{"compound": "CdCu₂SiTeSe₃", "space_group": "Cm, monoclinic", "system": "Tb_Cd defect", "method": "hybrid DFT (HSE06)", "remark": "4f levels left out", "(+/0) donor level above the valence band [eV]": 1.36, "(+/0) donor level below the conduction band [eV]": 0.01}
{"compound": "GeSiS₃", "space_group": "P2₁/c, monoclinic", "system": "F_S defect, crystallographic site 4e, x/a = 0.05, y/b = 0.66, z/c = 0.9", "method": "hybrid DFT (HSE06)", "(+/−) transition level above the valence band [eV]": 2.09, "(+/−) transition level below the conduction band [eV]": 0.81}
{"compound": "ZrHfO₄", "space_group": "Pc, monoclinic", "system": "Si_Hf–Si_Hf center, ordered alloy", "method": "DFT (r2SCAN)", "remark": "some electrons of Si_Hf–Si_Hf(-2) may be the host's own", "(0/2−) transition level above the valence band [eV]": 4.13}
{"compound": "witherite (BaCO₃)", "system": "S_O defect, Wyckoff position 4c at (0.09, 0.25, 0.6)", "method": "r²SCAN with HSE06 band edges", "remark": "further charges may be stable", "(+/0) donor level above the valence band [eV]": 1.25, "(+/0) donor level below the conduction band [eV]": 5.02}
{"compound": "Al₂InP₃", "space_group": "Cc, monoclinic", "system": "Vac_P defect, 4a position with (x, y, z) = (0.14, 0.09, 0.39)", "method": "hybrid DFT (HSE06)", "remark": "further charges may be stable", "(3+/+) transition level above the valence band [eV]": 0.23, "(3+/+) transition level below the conduction band [eV]": 2.09, "(+/−) transition level above the valence band [eV]": 1.47, "(+/−) transition level below the conduction band [eV]": 0.85}
{"compound": "Ti₂O₉P₂", "space_group": "P1̄, triclinic", "system": "Vac_Ti defect, 2i position, fractional coordinates 0.14, 0.38, 0.31", "method": "r²SCAN with HSE06 band edges", "(2+/+) double donor level above the valence band [eV]": 1.16, "(2+/+) double donor level below the conduction band [eV]": 3.64, "(−/2−) double acceptor level above the valence band [eV]": 2.58, "(−/2−) double acceptor level below the conduction band [eV]": 2.22, "(3−/4−) transition level above the valence band [eV]": 3.50, "(3−/4−) transition level below the conduction band [eV]": 1.29}
{"compound": "CdCu₂SiSe₃S", "space_group": "Cm, monoclinic", "system": "Vac_Se defect, 2a position with (x, y, z) = (0.64, 0, 0.22)", "method": "r²SCAN with HSE06 band edges", "(2+/0) transition level above the valence band [eV]": 0.30, "(2+/0) transition level below the conduction band [eV]": 1.38, "(0/−) acceptor level above the valence band [eV]": 1.54, "(0/−) acceptor level below the conduction band [eV]": 0.14}
{"compound": "chalcopyrite CuInSe2", "space_group": "I-42d", "system": "Mg on Cu's site", "method": "r²SCAN with HSE06 band edges", "remark": "further charges may be stable", "(+/0) donor level above the valence band [eV]": 0.75, "(+/0) donor level below the conduction band [eV]": 0.01}
{"compound": "Rh2O3(II)-type In₂O₃", "system": "Mg_In defect", "method": "r²SCAN with HSE06 band edges", "(+/−) transition level above the valence band [eV]": 1.10, "(+/−) transition level below the conduction band [eV]": 1.38}
{"compound": "ScTeO₃F", "space_group": "Pnna, orthorhombic", "system": "Vac_O defect, crystallographic site 8e, x/a = 0.06, y/b = 0.55, z/c = 0.59", "method": "r²SCAN with HSE06 band edges", "(2+/0) transition level above the valence band [eV]": 2.22, "(2+/0) transition level below the conduction band [eV]": 2.37, "(0/2−) transition level above the valence band [eV]": 3.25, "(0/2−) transition level below the conduction band [eV]": 1.35}
{"compound": "γ-Ge₃N₄", "space_group": "Fd3̄m, cubic", "system": "Hᵢ defect", "method": "hybrid DFT (HSE06)", "(+/−) transition level above the valence band [eV]": 2.79, "(+/−) transition level below the conduction band [eV]": 0.65}
{"compound": "alpha-Mo₃Bi₂O₁₂", "system": "Nb_Mo defect, crystallographic site 4e, x/a = 0.42, y/b = 0.65, z/c = 0.11", "method": "hybrid DFT (HSE06)", "(2+/+) double donor level above the valence band [eV]": 0.84, "(2+/+) double donor level below the conduction band [eV]": 2.84, "(+/−) transition level above the valence band [eV]": 0.85, "(+/−) transition level below the conduction band [eV]": 2.84}
{"compound": "Mg₃CaSiN₄", "space_group": "I4₁/a, tetragonal", "system": "O_N defect, Wyck. 16f, x/a = 0.09, y/b = 0.42, z/c = 0.18", "method": "hybrid DFT (HSE06)", "(+/0) donor level above the valence band [eV]": 3.37, "(+/0) donor level below the conduction band [eV]": 0.33, "(0/−) acceptor level above the valence band [eV]": 3.49, "(0/−) acceptor level below the conduction band [eV]": 0.21}
{"compound": "SrBa₂O₃", "space_group": "Immm, orthorhombic", "system": "Vac_O defect, 4j, frac. coords. 0.5 0 0.15", "method": "hybrid DFT (HSE06)", "remark": "further charges may be stable", "(2+/+) double donor level above the valence band [eV]": 2.13, "(2+/+) double donor level below the conduction band [eV]": 1.42}
{"compound": "SbSe2", "space_group": "C2/m", "system": "interstitial H", "method": "hybrid DFT (HSE06)", "(+/−) transition level above the valence band [eV]": 0.66, "(+/−) transition level below the conduction band [eV]": 0.55}
{"compound": "Ho₂Si₄CN₆", "space_group": "P2₁/c, monoclinic", "system": "Vac_C defect", "method": "r²SCAN with HSE06 band edges", "remark": "further charges may be stable; 4f levels left out", "(0/−) acceptor level above the valence band [eV]": 3.38, "(0/−) acceptor level below the conduction band [eV]": 1.04, "(−/2−) double acceptor level above the valence band [eV]": 3.54, "(−/2−) double acceptor level below the conduction band [eV]": 0.89, "(2−/3−) triple acceptor level above the valence band [eV]": 4.36, "(2−/3−) triple acceptor level below the conduction band [eV]": 0.06}